F7 Fe1 Ni2 (P1̄, #2)
functional: r2SCAN+U
ΔH_f: -2.43 eV per atom

MnMoO4 (P21)
functional: r2SCAN+U
ΔH_f: -1.97 eV per atom
experiment: MnMoO4 (C2/m): formation enthalpy -1192 kJ/mol (298 K)